Q: What does PET-OMat-S (machine-learned potential) give for Zr$_{3}$Mn$_{2}$Cu [Cmmm, #65]?
A: The volume per atom is 17 Å^3/atom.

Q: What does rev-vdW-DF2 give for In$_{2}$Al$_{2}$Ga$_{2}$Te$_{5}$Se [Cm, #8] (under uniaxial strain of +3% in the [010] direction)?
A: The volume per atom is 32 Å^3/atom.